DFT results

| compound | symmetry | case | theory | remark | defect formation energy [eV] |
|---|---|---|---|---|---|
| Pt3SSe2Te3 | Cm | neutral Se-on-Te antisite (site 1 of 3), 27-atom cell, from the pure elements | DFT-LDA | doubtful: it includes the strain energy of another functional's geometry | 0.00 |
| PdAu3In3Sn3 | P3m1 | neutral Sn-on-Au antisite (next to 1 Au, 1 In and 6 Sn), pure-element reservoirs, 30-atom supercell | DFT-LDA | doubtful: it includes the strain energy of another functional's geometry | 0.60 |
| InBiO4 | P2/c | neutral missing O atom (next to 2 Bi and 1 In), pure-element reservoirs, 24-atom supercell | LAK | doubtful: it includes the strain energy of another functional's geometry | 2.10 |
| Hf3Nb4C2N5 | Cm | neutral missing Hf atom (site 2 of 3), pure-element reservoirs, 42-atom supercell | OFR2 | doubtful: it includes the strain energy of another functional's geometry | 3.30 |